DFT results

r2SCAN+rVV10 predicts that C16H11OCl [P1] has a C44 of 6.5 GPa, a C55 of 6.2 GPa, a C66 of 2.4 GPa, a C14 of 0.1 GPa, a C15 of -1.1 GPa and a C16 of -0.5 GPa.
r2SCAN+rVV10 gives Na7Al2Sb5 [P2_1/m, No. 11] a C44 of 13.4 GPa, a C55 of 19.5 GPa, a C66 of 19.4 GPa, a C15 of 0.7 GPa, a C25 of -1.7 GPa and a C35 of 0.1 GPa.